At the r²SCAN+rVV10 level, rhombohedral Cu2Bi4Te [R-3m, #166] shows a modulus of rigidity (G) of 17 GPa and a Young modulus of 44 GPa.

According to r²SCAN+rVV10, monoclinic RbCdInSe3 [C2/c, #15] has a modulus of rigidity (G) of 10 GPa and a Young modulus of 27 GPa.

According to r²SCAN, orthorhombic Mn3Fe [Pmmm, #47] has a modulus of rigidity (G) of 55 GPa and a Young modulus of 136 GPa.

At the r²SCAN level, cubic Ti3GaC [Pm-3m, #221] shows a modulus of rigidity (G) of 106 GPa and a Young modulus of 261 GPa.

At the r²SCAN+U level, Ta2V4O9 [Pbcn] shows a modulus of rigidity (G) of 73 GPa and a Young modulus of 191 GPa.

At the r²SCAN level, monoclinic BeGeSe3 [Cc, #9] shows a modulus of rigidity (G) of 27 GPa and a Young modulus of 67 GPa.

According to r²SCAN, orthorhombic Ca3YO4 [Cmmm, #65] has a modulus of rigidity (G) of 86 GPa and a Young modulus of 211 GPa.

At the r²SCAN level, CuFeSeS [Pmm2] shows a modulus of rigidity (G) of 24 GPa and a Young modulus of 65 GPa.